Calculated properties

the (0001) Pd6S surface [P-31c] was studied in DFT-r2SCAN, where its vacuum work function equals 5.32 eV.
Within DFT-r2SCAN, the (111) antiperovskite Co3ZnN surface is found to have a vacuum work function of 5.24 eV.
Within DFT-r2SCAN, the (100) TiTaC surface [C2/m] is found to have a vacuum work function of 4.82 eV.
the (111) Sr2CuGeSi2 surface [Fmmm] was studied in DFT-r2SCAN, where its vacuum work function equals 3.04 eV.
Within DFT-PBEsol, the (11-20) Mo2Co3Si Laves phase surface (spin polarisation off) is found to have a vacuum work function of 4.64 eV.
Within DFT-r2SCAN, the (02-21) surface of Mn4Co3 [R-3] is found to have a vacuum work function of 4.03 eV.
Within DFT-PBEsol, the (100) B20 CoSi surface (spin polarisation off) is found to have a vacuum work function of 4.63 eV. As measured, CoSi (P213) has a work function of 4.87 eV (polycrystal).
The (101) surface of Fe5B6 [Cmmm] was studied in r2SCAN+rVV10, where its vacuum work function equals 5.12 eV.
The (111) surface of Mg3CuAu4 [P4/mmm] was studied in DFT-r2SCAN, where its vacuum work function equals 4.12 eV.
Within DFT-r2SCAN, the (10-10) Sr3Ga5 surface [P63/mmc] is found to have a vacuum work function of 2.63 eV.
Within DFT-r2SCAN, the (112) TiNiSi-type MnCoSi surface is found to have a vacuum work function of 4.61 eV.
The (211) surface of Ca3ZnO [Pm-3m] was studied in DFT-r2SCAN, where its vacuum work function equals 2.79 eV.
the (100) NiGaGe surface [F-43m] (spin polarisation off) was studied in DFT-r2SCAN, where its vacuum work function equals 4.47 eV.
Within DFT-r2SCAN, the (100) Sr2Ag2Al surface [Immm] is found to have a vacuum work function of 2.21 eV.
the (310) Ta3Ga2 surface [P4/mbm] was studied in DFT-r2SCAN, where its vacuum work function equals 4.34 eV.
the (210) YPt2Zn9 surface [I41/amd] was studied in DFT-r2SCAN, where its vacuum work function equals 4.23 eV.
the (0001) rhombohedral As surface was studied in optB86b-vdW, where its vacuum work function equals 4.58 eV. Measurements on As (R-3m) find a work function of 4.72 eV (photoelectric).
Within DFT-r2SCAN, the (100) Hf4Se surface [I-42d] is found to have a vacuum work function of 3.21 eV.
Within DFT-r2SCAN, the (100) LaPd2Ga surface [Pnma] is found to have a vacuum work function of 2.58 eV.
Within DFT-r2SCAN, the (01-11) Nb5Sn surface [P-3m1] is found to have a vacuum work function of 3.77 eV.
Within r2SCAN+rVV10, the (110) TiTaN2 surface [P4/mmm] is found to have a vacuum work function of 2.94 eV.
the (201) pyrite-type RhTe2 surface was studied in DFT-PBEsol, where its vacuum work function equals 4.71 eV.
Within DFT-r2SCAN, the (101) surface of PrIn2Sn [P4/mmm] is found to have a vacuum work function of 3.89 eV.
Within DFT-r2SCAN, the (116) MgTa3Os4 surface [I4/mmm] is found to have a vacuum work function of 4.31 eV.